Simulation summary

monolayer PtSe2 on NbS2 | r2SCAN+rVV10 | unrelaxed work of separation W_sep 0.311 J m⁻² | equilibrium interlayer distance deq 3.19 angstrom | WF of the contact 6.31 eV | vacuum level shift on adding the 2D layer -0.601 eV
Mg (0001)–single-layer arsenene interface | r2SCAN+rVV10 | unrelaxed work of separation W_sep 0.433 J m⁻² | equilibrium interlayer distance deq 2.59 angstrom | WF of the contact 3.80 eV | vacuum level shift on adding the 2D layer 0.394 eV
Sc (10-10)–single-layer TiS3 interface | r2SCAN+rVV10 (remark: the sheet didn't stay whole) | unrelaxed work of separation W_sep 4.44 J m⁻² | WF of the contact 3.72 eV | vacuum level shift on adding the 2D layer 1.15 eV
V (110)–single-layer ZrSe2 interface | r2SCAN+rVV10 (remark: the sheet didn't stay whole) | unrelaxed work of separation W_sep 2.39 J m⁻² | equilibrium interlayer distance deq 1.98 angstrom | WF of the contact 4.97 eV | vacuum level shift on adding the 2D layer -0.0661 eV